DFT results

Q: What does r2SCAN on r2SCAN+rVV10 geometries give for a Si atom (in H7NSi3; bonded to 2 H and N, and to Co of the surface; one of 2 alike) of reacted trisilylamine (split into H7NSi3 (on Co and Si), H (on Co) and H (on Co and Si)) on adsorbate-free CoSi2(111) cut to expose an intact Si-Co-Si sandwich layer (coverage 0.91 per nm²) (remark: other products may be lower)?
A: The Bader charge of Si (ground state) is 2.03 e, the Bader charge of Si (with the core hole, counting its charge) is 1.24 e and the adsorbate's gain of Bader electrons with the core hole (which overstates the charge transfer) is 1.03.

Task: estimate the r2SCAN on r2SCAN+rVV10 geometries result for a surface Si atom (bonded to 4 N, and to N of the adsorbate; 1.6 Å below the adsorbate-free surface's top heavy atom) beside the adsorbed product of the step N-H* + Hf(NMe2)4 → N-Hf(NMe2)3* + HNMe2 on amorphous Si3N4 with areal densities of 4.3 × 10¹⁴ NH2/cm² and 4.3 × 10¹⁴ NH/cm² (coverage 0.86 per nm²) (remark: one small patch, and a learned potential made the glass; the surface is metastable, as it has a lower form; the product may have lower forms).
Answer: Bader charge of Si (ground state) 3.04 e and Bader charge of Si (with the core hole, counting its charge) 2.79 e

Q: What does r2SCAN give for a C–P defect pair (C_i–P_C) in 4H-SiC (4H polytype, charge +1, on the C site with 4 Si at 1.89 Å, atom: Si with 3 C at 1.85 to 1.87 Å and 1 P at 2.28 Å, 2.3 Å from the defect)?
A: The Bader charge of Si (ground state) is 2.62 e and the change in the Bader charge of Si (from the perfect crystal) is -0.12 e.

Q: What does r2SCAN on r2SCAN+rVV10 geometries give for a surface Si atom (bonded to Si and 4 Ti, and to Ti of the adsorbate; 0.2 Å below the adsorbate-free surface's top heavy atom; one of 2 alike) beside reacted TiCl4 (split into Cl3Ti (on Si and Ti) and Cl (on Ti)) on clean (001)-oriented C54 TiSi2 surface (coverage 0.64 per nm²) (remark: the thin slab distorts; the surface is metastable, as it has a lower form; other products may be lower)?
A: The Bader charge of Si (ground state) is -0.61 e, the Bader charge of Si (with the core hole, counting its charge) is -1.20 e and the range of the initial-state Si 2p3/2 shifts over the like atoms (highest less lowest) is 0.20 eV.

Q: What does r2SCAN on r2SCAN+rVV10 geometries give for a surface Si atom (bonded to 3 O, and to O of the adsorbate; 1.2 Å below the adsorbate-free surface's top heavy atom) beside reacted RuO4 (turned into CH3O4Ru (with CH3 from the slab, on Si)) on SiO2 (amorphous, Si-CH3 coverage 4.1 nm⁻²) (coverage 0.69 per nm²) (remark: one small patch, and a learned potential made the glass; other products may be lower)?
A: The Bader charge of Si (ground state) is 3.21 e and the Bader charge of Si (with the core hole, counting its charge) is 3.44 e.

Task: estimate the r2SCAN result for a C-for-N substitution in sinoite (Si2N2O) (charge -1, atom: Si with 1 O at 1.65 Å, 1 C at 1.73 Å and 2 N at 1.75 to 1.76 Å, 1.7 Å from the defect).
Answer: Bader charge of Si (ground state) 3.04 e and change in the Bader charge of Si (from the perfect crystal) -0.09 e

Q: What does r2SCAN on r2SCAN+rVV10 geometries give for a surface Si atom (bonded to 4 Ni and Si, and to Cl of the adsorbate; 0.1 Å above the adsorbate-free surface's top heavy atom) beside reacted PCl3 (split into Cl2P (on Ni and Si) and Cl (on Si)) on bare Pnma-NiSi(010) (shortest cell edge along b) (coverage 0.89 per nm²) (remark: the thin slab distorts; the surface is metastable, as it has a lower form; other products may be lower)?
A: The Bader charge of Si (ground state) is 0.90 e and the Bader charge of Si (with the core hole, counting its charge) is 0.11 e.

Q: What does r2SCAN on r2SCAN+rVV10 geometries give for a surface Si atom (bonded to 2 Si, and to 2 O of the adsorbate; 0.7 Å above the adsorbate-free surface's top heavy atom) beside reacted H2O2 (split into 2 × OH (on Si)) on Si(111) slab with every first-layer Si singly terminated by H (coverage 0.87 per nm²) (remark: other products may be lower)?
A: The Bader charge of Si (ground state) is 1.72 e and the Bader charge of Si (with the core hole, counting its charge) is 0.94 e.

Q: What does r2SCAN on r2SCAN+rVV10 geometries give for a Si atom (bonded to 3 H, and to 3 Cu of the surface) of intact adsorbed SiH3 on pristine copper (111) substrate (coverage 1.14 per nm²)?
A: The Bader charge of Si (ground state) is 1.79 e, the Bader charge of Si (with the core hole, counting its charge) is 0.86 e and the adsorbate's gain of Bader electrons with the core hole (which overstates the charge transfer) is 0.93.

Task: estimate the r2SCAN result for Si on Al's site next to interstitial O in alpha-Al2O3 (R-3c) (charge -1, atom: Si with 6 O at 1.70 to 2.00 Å, part of the defect).
Answer: Bader charge of Si (ground state) 3.21 e

Task: estimate the r2SCAN result for Si diffusion via vacancies in NiAl (Pm-3m, cubic) (on Al's site, paired with a vacancy of Al).
Answer: Bader charge of Si (at the transition state) 0.22 e, magnetic moment of Si (at the transition state) 0.0 μB, relaxation volume (at the transition state) -2.4 Å³, shortest Si-Ni distance (at the transition state) 2.36 Å and shortest Si-Al distance (at the transition state) 2.87 Å

Q: What does r2SCAN give for an O–Si defect pair (O_i–Si_Zr) in baddeleyite (ZrO2) (charge -2, on the O site with 3 Zr at 2.05 to 2.16 Å, atom: Si with 4 O at 1.63 to 1.68 Å, part of the defect)?
A: The Bader charge of Si (ground state) is 3.16 e.

Task: estimate the r2SCAN on r2SCAN+rVV10 geometries result for a Si atom (in C3H9Si; bonded to 3 C, and to N of the surface) of the adsorbed product of the step N-H* + SiMe3(NMe2) → N-SiMe3* + HNMe2 on AlN (10-10) face with all top aluminum sites singly occupied by NH2 and all top nitrogen sites singly occupied by hydrogen (coverage 1.08 per nm²) (remark: the product may have lower forms).
Answer: Bader charge of Si (ground state) 2.87 e, Bader charge of Si (with the core hole, counting its charge) 2.15 e and adsorbate's gain of Bader electrons with the core hole (which overstates the charge transfer) 0.32

Q: What does r2SCAN give for Si migration by the vacancy mechanism in Mo (Im-3m) (on Mo's site, paired with a vacancy of Mo)?
A: The Bader charge of Si (at the transition state) is -0.58 e, the magnetic moment of Si (at the transition state) is 0.0 μB, the relaxation volume (at the transition state) is -9.5 Å³ and the shortest Si-Mo distance (at the transition state) is 2.67 Å.